1. Mg4In5Bi [Pmmm]: r²SCAN In 5s orbital occupancy per atom 1.5, barycentre of the filled part of the In 5s band referenced to the Fermi energy -5.17 eV, In 5p orbital occupancy per atom 2.5, barycentre of the filled part of the In 5p band referenced to the Fermi energy -3.06 eV, Bi 6s orbital occupancy per atom 1.8, barycentre of the filled part of the Bi 6s band referenced to the Fermi energy -10.76 eV
2. TiMnPt$_{2}$ [P4/mmm, no. 123]: r²SCAN D(E$_{F}$) with spin-orbit interaction 0.76 per eV per atom, binding energy per atom relative to free atoms (SOC included) 5.39 eV per atom
3. C$_{16}$H$_{2}$Br$_{2}$F$_{10}$N$_{4}$ [P$\bar{1}$, no. 2]: r²SCAN+rVV10 density-of-states mass of conduction electrons 12 mₑ, CB effective density of states at 300 K 1e+21 cm^-3, spacing of the two lowest CBs 1.01 eV, m$_{h}$* 3.0 mₑ, density of states effective mass of holes 5.8 mₑ, 300 K effective density of valence-band states N$_{V}$ 3.5e+20 cm^-3
4. NiZnBi [P21/m]: r²SCAN formation energy -0.04 eV per atom
5. NaInNpS4 [Imma]: HSE06 calculated min. direct gap 2.46 eV
6. La$_{2}$Mg$_{4}$IrCu [Amm2, no. 38]: r²SCAN abs. cross section per particle volume (small sphere in water, 400–700 nm) 18 μm²/μm³, abs. cross section per particle volume (small sphere in water, 700–1350 nm) 5.3 μm²/μm³
7. La$_{6}$Bi$_{3}$SbTe$_{2}$ [C2/m, no. 12]: r²SCAN+rVV10 D(E$_{F}$) with spin-orbit interaction 0.39 per eV per atom
8. Pt$_{3}$In$_{2}$ [P6$_{3}$/mmc, no. 194]: r²SCAN atomic volume 18.9 Å³/atom
9. Sc2Pt [P-62m]: r²SCAN spectral width of the hyperbolic regime 0.00 eV, mean imaginary part of the interband dielectric function from 800 to 2500 nm 21
10. SrAg$_{2}$Zn [Cmcm, no. 63]: r²SCAN reflectance at 450 nm 73 %, reflectance at 550 nm 77 %, reflectance at 633 nm 74 %, reflectance at 650 nm 73 %
11. Yb$_{7}$Co$_{4}$InGe$_{12}$ [P4/m, no. 83]: r²SCAN bare Drude plasma energy 2.23 eV, minimum unscreened ħω_p over polarizations 1.47 eV, energy of the lowest plasmon mode 15.95 eV, solar absorptance of an opaque sample 48 %, T$_{vis}$ of a 10 nm film 27 %, spectral width of the hyperbolic regime 0.00 eV
12. Ca3LaSn2 [Pmc21]: r²SCAN Sn 5p orbital occupancy per atom 4.0, barycentre of the filled part of the Sn 5p band referenced to the Fermi energy -1.69 eV